Simulation summary

[r2SCAN] pristine, atomically flat Cu(110) surface of fcc Cu, primitive surface cell (remark: not checked against measurements): fraction of electrons reflected into another band = 0.00